DFT results

r²SCAN+rVV10 run on triclinic C18H13Cl2N3OS (P-1) finished: magnitude of e²qQ/h at the S site = 30.1 MHz, highest ν_NQR(S) = 17.1 MHz
r2SCAN meta-GGA run on hexagonal Co2ZrSn intermetallic (P63/mmc) finished: magnitude of e²qQ/h at the Zr site = 8.44 MHz, highest ν_NQR(Zr) = 2.50 MHz, principal component of the electric field gradient at the tin site = 14.1 ×10²¹ V/m², quadrupole asymmetry parameter for tin = 0.01
r2SCAN meta-GGA run on hexagonal HfZrTi intermetallic (P63/mmc) finished: magnitude of e²qQ/h at the Zr site = 19.9 MHz, highest ν_NQR(Zr) = 5.97 MHz, principal component of the electric field gradient at the titanium site = -0.67 ×10²¹ V/m², quadrupole asymmetry parameter for titanium = 0.00, magnitude of e²qQ/h at the Ti site = 4.02 MHz, highest ν_NQR(Ti) = 0.861 MHz
r²SCAN+rVV10 run on orthorhombic RbGeI3 (P212121) finished: magnitude of e²qQ/h at the Ge site = 10.0 MHz, highest ν_NQR(Ge) = 1.65 MHz
r2SCAN meta-GGA run on monoclinic Hf4NiCuSb2 (hafnium nickel copper antimonide) (Pm) finished: magnitude of e²qQ/h at the Cu site = 20.0 MHz, highest ν_NQR(Cu) = 10.1 MHz
r2SCAN meta-GGA run on tetragonal Ca2Rh3PdSb4 (calcium rhodium palladium antimonide) (P-4m2) finished: magnitude of e²qQ/h at the Pd site = 54.4 MHz, highest ν_NQR(Pd) = 16.3 MHz
r2SCAN meta-GGA run on orthorhombic BaErCuS3 (barium erbium copper sulfide) (Cmcm) finished: magnitude of e²qQ/h at the Cu site = 7.05 MHz, highest ν_NQR(Cu) = 3.72 MHz
r2SCAN meta-GGA run on orthorhombic Sr2CuAl2 intermetallic (Immm) finished: magnitude of e²qQ/h at the Cu site = 11.1 MHz, highest ν_NQR(Cu) = 6.11 MHz, principal component of the electric field gradient at the aluminum site = -1.42 ×10²¹ V/m², quadrupole asymmetry parameter for aluminum = 0.34, magnitude of e²qQ/h at the Al site = 5.03 MHz, highest ν_NQR(Al) = 1.48 MHz